## Mn3Fe3Co [#160], (11-20) face, 4.9 Å thick layer
PBEsol results
remark: not the ground state; doubtful
N(E) within ~0.2 eV of EF: 1.270 states/eV per atom
near-EF spin polarization: -6.56 %
largest atomic spin magnetic moment: 2.866 μB